Computed values

| crystal | symmetry | system | theory | result |
|---|---|---|---|---|
| In₃Cu₃AgLuSi₄S₁₆ | P4̄ | - | DFT-r2SCAN | atomic volume 23 Å^3/atom |
| AlScMgCa₂SiS₈ | P2₁/m | (101̄)-oriented surface | DFT-r2SCAN | surface energy γ 0.7 J/m^2 |
| Hg₂Ag₃Sc | P2₁/m | (010)-oriented surface | DFT-r2SCAN | vacuum work function 4.3 eV |
| CuIr₄ | P3̄m1 | - | DFT-r2SCAN | heat of formation 0.1 eV/atom |